When a molybdenum substitutional on zirconium (Mo(Zr)) in monoclinic zirconia (P2_1/c, No. 14) (charge -1, spin 3/2, about C1 symmetry, nucleus: Zr with 7 O at 2.06 to 2.27 Å, 3.18 Å from the atom with the most spin) is calculated with DFT-HSE06 (remark: not checked against measurements), the CQ(⁹¹Zr) is -22.0 MHz and the asymmetry parameter η is 0.06. We ran DFT-r2SCAN on a hydrogen interstitial defect adjacent to a zirconium substitutional on hafnium (H(i)–Zr(Hf)) in hafnium oxide (Pca2_1, No. 29) (charge +1, C1 symmetry, local vibrational mode: the 3rd highest of 3, a bend or wag of H across its bond to O) (remark: may lie within the host's longitudinal optical band) and found that its harmonic wavenumber shift Δν for ¹⁸O-for-¹⁶O substitution at one oxygen atom 0.97 Å from the defect's hydrogen is -2.1 cm⁻¹. When an individual Re atom on an uncovered AlN(10-10) substrate is calculated with HSE06+D3(BJ)//r2SCAN+rVV10 (remark: the same calculation in r2SCAN+rVV10 missed its lab check on metal adatoms; functionals disagree on its spin), the adsorption energy relative to the free atom (negative = bound) is -2.537 eV. When a lone Ag adatom at a square-microfaceted A step on Ru(0001) is calculated with transition-state theory on PBEsol (remark: the same calculation in r2SCAN+rVV10 missed its lab check on barriers; only a scale, as the barrier is under 3 kT), the k_terrace per path for hopping (T = 100 °C) is 9.4e+10 s⁻¹, the k_terrace per path for hopping (T = 250 °C) is 1.9e+11 s⁻¹ and the k_terrace per path for hopping (T = 400 °C) is 2.9e+11 s⁻¹. When a random distribution of Ta on the Al sublattice of nickel monoaluminide (Pm-3m, No. 221) (defect concentration 2.8 per 100 sites overall, 6% on the Al sublattice, FM starting configuration, frozen lattice, orientationally averaged, 1/ρ = 1/ρ_↑ + 1/ρ_↓) is calculated with LDA + Kubo-Greenwood on PBEsol geometries, the residual resistivity ρ0 is 31.4 uOhm cm and the residual resistivity per unit defect concentration is 11 μΩ cm per % of sites. We ran rev-vdW-DF2 on Si3H8(ads) → SiH3SiH2(ads) + SiH3(ads) on the Si-terminated (110) surface of Mo3Si at a N(CH3)2 precoverage of 3.7 nm⁻² (supercell area of 1.35 nm²) (remark: not checked against measurements; the layer rearranges into a higher form than its reference, and a lower one may exist; an adsorbate has partly split; the search may have missed a lower arrangement of the layer) and found that its energy of reaction with all species adsorbed separately is -0.76 eV. When Cu on Zn's site in wurtzite ZnO (P63mc) (charge +1, 2 unpaired electrons, no free-carrier scattering, 1e20 defects/cm³) is calculated with r2SCAN + T-matrix and Boltzmann transport (remark: this method missed its lab check on dopants that give free carriers; the defect's scattering is probably a little low; leaves out scattering by the defect's spin or reorientation; the change in the bonds probably reaches beyond the atoms calculated; sensitive to a small gap between the defect's levels), the average inverse phonon lifetime due to defects at 1.5 THz is 3.0 ns⁻¹, the average inverse phonon lifetime due to defects at 2 THz is 11 ns⁻¹, the average inverse phonon lifetime due to defects at 3 THz is 26 ns⁻¹ and the average inverse phonon lifetime due to defects at 4 THz is 20 ns⁻¹. We ran DFT-HSE06 on a lanthanum substitutional on zirconium adjacent to a carbon substitutional on oxygen (La(Zr)–C(O)) in ordered Hf0.5Zr0.5O2 (Pc, No. 7) (polar orthorhombic phase, Hf and Zr in alternate (001) planes, charge 0, spin 1/2, on the O site with 1 Hf and 2 Zr at a mean 2.11 Å, about C1 symmetry, nucleus: C with 1 O at 1.44 Å, 1 Hf at 2.16 Å, 2 Zr at 2.18 to 2.88 Å and 1 La at 2.53 Å, part of the defect and with the most spin) and found that its smallest-magnitude principal value of the ¹³C hyperfine tensor is -1.72 MHz, its principal ¹³C hyperfine coupling constant of intermediate magnitude is 4.26 MHz, its principal ¹³C hyperfine coupling constant of largest magnitude is 188 MHz and its core spin-polarisation contribution to the ¹³C Fermi contact term is -71.3 MHz.